Calculated properties

Calculations on holes in the valence band of CsHoS₂ (space group R3̄m) with hybrid DFT (HSE06) yield a Seebeck coefficient (1e+18 cm⁻³ doping, 300 K) of 570 μV K⁻¹, a Seebeck coefficient (1e+19 cm⁻³ doping, 300 K) of 373 μV K⁻¹, a Seebeck coefficient (1e+20 cm⁻³ doping, 300 K) of 186 μV K⁻¹ and a Seebeck coefficient (1e+21 cm⁻³ doping, 300 K) of 62 μV K⁻¹. With hybrid DFT (HSE06), we obtain for holes in the valence band of Er₂O₂S (space group P3̄m1) a Seebeck coefficient (1e+18 cm⁻³ doping, 300 K) of 616 μV K⁻¹, a Seebeck coefficient (1e+19 cm⁻³ doping, 300 K) of 418 μV K⁻¹, a Seebeck coefficient (1e+20 cm⁻³ doping, 300 K) of 224 μV K⁻¹ and a Seebeck coefficient (1e+21 cm⁻³ doping, 300 K) of 57 μV K⁻¹. Calculations on n-type carriers in 3R-MoS₂ with r2SCAN + spin-orbit coupling (remark: The undoped crystal's own electrons and holes change the coefficient by 10 μV/K or more up to 10¹⁸ per cm³ at 900 K, and the second set's often at heavier doping and lower temperature too. Those values hang on the gap, and on giving electrons and holes the same relaxation time. r2SCAN usually makes a gap too narrow. HSE06 gives these bands a gap of 1.41 eV) yield a Seebeck coefficient (1e+18 cm⁻³ doping, 300 K) of -648 μV K⁻¹, a Seebeck coefficient (1e+19 cm⁻³ doping, 300 K) of -450 μV K⁻¹, a Seebeck coefficient (1e+20 cm⁻³ doping, 300 K) of -255 μV K⁻¹ and a Seebeck coefficient (1e+21 cm⁻³ doping, 300 K) of -89 μV K⁻¹. With r2SCAN + spin-orbit coupling, we obtain for holes in SiTe (space group Cmc21) (remark: The undoped crystal's own electrons and holes change the coefficient by 10 μV/K or more up to 10¹⁸ per cm³ at 600 K and up to 10¹⁹ at 900 K, and the second set's often at heavier doping and lower temperature too. Those values, of which some even have their sign reversed, hang on the gap, and on giving electrons and holes the same relaxation time. r2SCAN usually makes a gap too narrow. HSE06 gives these bands a gap of 0.91 eV) a Seebeck coefficient (1e+18 cm⁻³ doping, 300 K) of 564 μV K⁻¹, a Seebeck coefficient (1e+19 cm⁻³ doping, 300 K) of 369 μV K⁻¹, a Seebeck coefficient (1e+20 cm⁻³ doping, 300 K) of 199 μV K⁻¹ and a Seebeck coefficient (1e+21 cm⁻³ doping, 300 K) of 71 μV K⁻¹. With r2SCAN + spin-orbit coupling, we obtain for n-type carriers in TeF₄ (space group P2₁2₁2₁) a Seebeck coefficient (1e+18 cm⁻³ doping, 300 K) of -611 μV K⁻¹, a Seebeck coefficient (1e+19 cm⁻³ doping, 300 K) of -415 μV K⁻¹, a Seebeck coefficient (1e+20 cm⁻³ doping, 300 K) of -233 μV K⁻¹ and a Seebeck coefficient (1e+21 cm⁻³ doping, 300 K) of -93 μV K⁻¹. With HSE06 + spin-orbit coupling, we obtain for n-type carriers in NaSrP (space group P6̄2m) a Seebeck coefficient (1e+18 cm⁻³ doping, 300 K) of -321 μV K⁻¹, a Seebeck coefficient (1e+19 cm⁻³ doping, 300 K) of -149 μV K⁻¹ and a Seebeck coefficient (1e+20 cm⁻³ doping, 300 K) of -68 μV K⁻¹. Calculations on electrons in NaCuZrS3 (space group Cmcm) with r2SCAN + spin-orbit coupling (remark: The undoped crystal's own electrons and holes change the coefficient by 10 μV/K or more up to 10¹⁸ per cm³ at 600 K and up to 10¹⁹ at 900 K, and the second set's often at heavier doping and lower temperature too. Those values hang on the gap, and on giving electrons and holes the same relaxation time. r2SCAN usually makes a gap too narrow. HSE06 gives these bands a gap of 1.40 eV) yield a Seebeck coefficient (1e+18 cm⁻³ doping, 300 K) of -598 μV K⁻¹, a Seebeck coefficient (1e+19 cm⁻³ doping, 300 K) of -402 μV K⁻¹, a Seebeck coefficient (1e+20 cm⁻³ doping, 300 K) of -222 μV K⁻¹ and a Seebeck coefficient (1e+21 cm⁻³ doping, 300 K) of -72 μV K⁻¹. Calculations on holes in the valence band of Ba₂SrO₃ (space group P3̄m1) with r2SCAN + spin-orbit coupling yield a Seebeck coefficient (1e+18 cm⁻³ doping, 300 K) of 723 μV K⁻¹, a Seebeck coefficient (1e+19 cm⁻³ doping, 300 K) of 525 μV K⁻¹, a Seebeck coefficient (1e+20 cm⁻³ doping, 300 K) of 330 μV K⁻¹ and a Seebeck coefficient (1e+21 cm⁻³ doping, 300 K) of 156 μV K⁻¹. With r2SCAN + spin-orbit coupling, we obtain for electrons in MgHgTe2 (space group I-42d) a Seebeck coefficient (1e+18 cm⁻³ doping, 300 K) of -230 μV K⁻¹, a Seebeck coefficient (1e+19 cm⁻³ doping, 300 K) of -82 μV K⁻¹ and a Seebeck coefficient (1e+20 cm⁻³ doping, 300 K) of -24 μV K⁻¹. With r2SCAN + spin-orbit coupling, we obtain for n-type carriers in NaCl-type PrP (remark: The undoped crystal's own electrons and holes change the coefficient by 10 μV/K or more up to 10²⁰ per cm³ at 300 K, up to 10²⁰ at 600 K and up to 10²⁰ at 900 K, and the second set's often at heavier doping and lower temperature too. Those values hang on the overlap, and on giving electrons and holes the same relaxation time. r2SCAN can close a real gap. In the DFT code and without spin-orbit coupling, HSE06 gives these bands no gap) a Seebeck coefficient (1e+18 cm⁻³ doping, 300 K) of -4 μV K⁻¹, a Seebeck coefficient (1e+19 cm⁻³ doping, 300 K) of -5 μV K⁻¹, a Seebeck coefficient (1e+20 cm⁻³ doping, 300 K) of -8 μV K⁻¹ and a Seebeck coefficient (1e+21 cm⁻³ doping, 300 K) of -18 μV K⁻¹. With r2SCAN + spin-orbit coupling, we obtain for n-type carriers in SmAsO₄ (space group I4₁/amd) a Seebeck coefficient (1e+18 cm⁻³ doping, 300 K) of -396 μV K⁻¹, a Seebeck coefficient (1e+19 cm⁻³ doping, 300 K) of -206 μV K⁻¹ and a Seebeck coefficient (1e+20 cm⁻³ doping, 300 K) of -66 μV K⁻¹. Calculations on holes in the valence band of anti-Ruddlesden-Popper Ca₄P₂O with r2SCAN + spin-orbit coupling yield a Seebeck coefficient (1e+18 cm⁻³ doping, 300 K) of 514 μV K⁻¹, a Seebeck coefficient (1e+19 cm⁻³ doping, 300 K) of 321 μV K⁻¹, a Seebeck coefficient (1e+20 cm⁻³ doping, 300 K) of 161 μV K⁻¹ and a Seebeck coefficient (1e+21 cm⁻³ doping, 300 K) of 61 μV K⁻¹. With HSE06 + spin-orbit coupling, we obtain for n-type carriers in BeAl₂SiN₄ (space group I4̄2m) a Seebeck coefficient (1e+18 cm⁻³ doping, 300 K) of -368 μV K⁻¹, a Seebeck coefficient (1e+19 cm⁻³ doping, 300 K) of -181 μV K⁻¹ and a Seebeck coefficient (1e+20 cm⁻³ doping, 300 K) of -72 μV K⁻¹. With HSE06 + spin-orbit coupling, we obtain for holes in the valence band of YScW₂N₆ (space group C2/c) a Seebeck coefficient (1e+18 cm⁻³ doping, 300 K) of 552 μV K⁻¹, a Seebeck coefficient (1e+19 cm⁻³ doping, 300 K) of 355 μV K⁻¹, a Seebeck coefficient (1e+20 cm⁻³ doping, 300 K) of 172 μV K⁻¹ and a Seebeck coefficient (1e+21 cm⁻³ doping, 300 K) of 53 μV K⁻¹. With r2SCAN + spin-orbit coupling, we obtain for n-type carriers in Ca₃Ga₃TaSi₂O₁₄ (space group P321) a Seebeck coefficient (1e+18 cm⁻³ doping, 300 K) of -492 μV K⁻¹, a Seebeck coefficient (1e+19 cm⁻³ doping, 300 K) of -298 μV K⁻¹, a Seebeck coefficient (1e+20 cm⁻³ doping, 300 K) of -134 μV K⁻¹ and a Seebeck coefficient (1e+21 cm⁻³ doping, 300 K) of -49 μV K⁻¹. With HSE06 + spin-orbit coupling, we obtain for holes in the valence band of SrSF (space group Cmce) a Seebeck coefficient (1e+18 cm⁻³ doping, 300 K) of 547 μV K⁻¹, a Seebeck coefficient (1e+19 cm⁻³ doping, 300 K) of 349 μV K⁻¹, a Seebeck coefficient (1e+20 cm⁻³ doping, 300 K) of 154 μV K⁻¹ and a Seebeck coefficient (1e+21 cm⁻³ doping, 300 K) of 23 μV K⁻¹.